Computed values

K2GeBr6 (space group I4/m) / MS-B86bl / computed E_gap 1.5 eV